* P6$_3$/mmc Pr (0001)/C2/c Lu$_2$SiO$_5$ (11-1) interface: r2SCAN+rVV10 with HSE06 band edges (remark: this method failed a lab check: a barrier's change between two metals on one substrate; 4f levels left out) φ$_{Bn}$ 1.42 eV, φ$_{Bp}$ 5.09 eV